Q: What does r2SCAN+U give for BaZnMnF6 (P312)?
A: The calculated band-gap energy is 3.57 eV.